First-principles data

formula & symmetry & system & theory & energy relative to the unstrained structure [meV per atom] & average in-plane stress (tensile positive) [GPa] \\
\hline
NbVReMoB4 & #38 & +1% biaxial strain in the (100) plane, other dimensions held & PET-OMAD-S (machine-learned potential) & 3.783 & 5.947 \\